First-principles data

At the HSE06 level, KLiZnS2 [I-4m2] shows a theoretical lowest direct bandgap of 3.72 eV and a theoretical Eg^SOC of 3.67 eV.